Computed values

RhNi3 (space group Pm-3m), (111) surface, 6.2 Å film by HSE06 (remark: doubtful) => magnetic moment per atom 1.0 μB/atom
SnPd15Te16 (space group P-3m1) by PBEsol => electronic density of states near the Fermi level (within about 0.4 eV) 0.510 states/eV per atom
USeO5 (space group P21/m, monoclinic) by r2SCAN+D3(BJ)-ATM => theoretical minimum vertical band gap 2.365 eV
(10-10) Hf4In2BN surface (space group P-3m1, trigonal), 5.8 Å film by HSE06 => WF 4.1 eV
Na2SiTeO6 (space group R3, rhombohedral) by HSE06 => theoretical maximum gap around the Fermi energy 5.400 eV, theoretical HOMO-LUMO energy gap ΔEHL 5.400 eV
MoCuAl2 (space group P4/mmm, tetragonal), neutral molybdenum-site vacancy (VMo), 32-atom cell by r2SCAN (remark: doubtful) => total spin magnetic moment of the cell 3.196 μB
Ag2PbSnCl6 (space group R3, rhombohedral), neutral silver antisite on the chlorine site (AgCl) (site 2 of 2), 30-atom cell by PBE0 => theoretical maximum gap around the Fermi energy 2.835 eV, theoretical HOMO-LUMO energy gap ΔEHL 2.835 eV
Ag5In2Sn2 (space group P-1, triclinic) by SevenNet-l3i5 (machine-learned potential) (remark: doubtful: it relaxed to a cell whose proportions differ from the given one's by over 8%) => compression modulus 57 GPa
Ag3SbTe4 (space group C2/m, monoclinic), neutral tellurium-site vacancy (VTe) (next to 5 Ag and 1 Sb), 24-atom cell by OFR2 => electronic density of states near the Fermi level (within about 0.4 eV) 0.438 states/eV per atom
ScInN2 (space group Pmma, orthorhombic) by PBEsol => theoretical band-gap energy 0.8 eV
corundum-type titanium(III) oxide, iron atom occupying a titanium lattice site (FeTi), 1 in 16 by HSE06 => total spin magnetic moment of the cell 4 μB, maximum atom-resolved spin moment 3.701 μB
(11-20) ZrCuGa surface (space group P-6m2, hexagonal), 10.4 Å film by r2SCAN+D3(BJ)-ATM => WF 4.3 eV
NaLiAg4Cl6 (space group Cmmm, orthorhombic) by PBEsol => average electron effective mass 0.30 m₀
VMo6 (space group R-3m), (10-11) surface, 7.5 Å film by HSE06 (remark: doubtful: it includes the strain energy of another functional's geometry) => surface formation energy 3.6 J/m2
Rb2TaSBr5 (space group I4mm, tetragonal) by HSE06 => theoretical band-gap energy 2.8 eV
Sr2CdO3 (space group Immm, orthorhombic), neutral strontium-site vacancy (VSr), 30-atom cell by HSE06 => theoretical maximum gap around the Fermi energy 2.445 eV, theoretical HOMO-LUMO energy gap ΔEHL 0.357 eV, total spin magnetic moment of the cell 2 μB, maximum atom-resolved spin moment 0.381 μB
titanium monofluoride (space group R-3m, rhombohedral), 2D sheet, 4 layers by LDA => electronic density of states near the Fermi level (within about 0.2 eV) 0.340 states/eV per atom
Ni2PtF8, (001) film, about 8 Å thick (on the ordered crystal's own axes), with H for the outermost F by PBEsol => IP 5.8 eV
GaAl7As8 (space group Amm2, orthorhombic), cadmium atom occupying an aluminum lattice site (CdAl) (site 4 of 4), 1 in 21 by PET-MAD-S 1.6+D3(BJ) (machine-learned potential) => substitutional energy 1.3 eV
BeHgZn2S4 (space group R3m), (11-20) surface, 5.6 Å film by r2SCAN => electron affinity 3.9 eV
Zr3RuZn2 (space group P-3m1), (10-10) surface, 8.0 Å film by r2SCAN => surface formation energy 1.8 J/m2
Sr2IrAuC (space group P4/mmm, tetragonal), barium atom occupying a strontium lattice site (BaSr), 1 in 12 by HSE06 => substitutional energy 0.2 eV
Cd5Se4Te (space group I-4), (100) surface, 9.7 Å film by r2SCAN+D3(BJ) => surface formation energy 0.7 J/m2
Pb4O2SBr2 (space group C2/m, monoclinic) by r2SCAN => hole eff. mass (directional harmonic avg.) 1.266 m₀